{"compound": "a free-standing (010) film of 6 cation layers cut from monoclinic (P21/c) HfO2", "system": "with 1 NH3 taken up on each face per 26 Å² cell", "method": "LDA on r2SCAN+rVV10 geometries", "remark": "not checked against measurements; sensitive to the arrangement of H", "absolute vacuum-level difference between the two surfaces [eV]": 0.01}
{"compound": "unsupported (101) nanosheet comprising 5 cationic layers of t-ZrO2 (P42/nmc)", "system": "indexed on a 3.6 × 3.6 × 5.2 Å cell, with 4 HF taken up on each face per 45 Å² cell", "method": "r2SCAN on r2SCAN+rVV10 geometries", "remark": "not checked against measurements; sensitive to the arrangement of H", "absolute vacuum-level difference between the two surfaces [eV]": 0.01}
{"compound": "unsupported (100) nanosheet comprising 8 cationic layers of t-Hf0.5Zr0.5O2 (P42/nmc)", "system": "indexed on a 3.6 × 3.6 × 5.2 Å cell, Hf and Zr in alternate planes, with 4 H2O taken up on each face per 37 Å² cell", "method": "PBEsol on r2SCAN+rVV10 geometries", "remark": "not checked against measurements; some molecules are loosely bound and turn easily; sensitive to the arrangement of H", "absolute vacuum-level difference between the two surfaces [eV]": 0.00}